When electrons in Sr3V2O8 (R-3m) is calculated with HSE06 + spin-orbit coupling, the Seebeck coefficient at 600 K (doping 1e+18 per cm³) is -755 μV/K, the Seebeck coefficient at 600 K (doping 1e+19 per cm³) is -556 μV/K, the Seebeck coefficient at 600 K (doping 1e+20 per cm³) is -358 μV/K and the Seebeck coefficient at 600 K (doping 1e+21 per cm³) is -165 μV/K.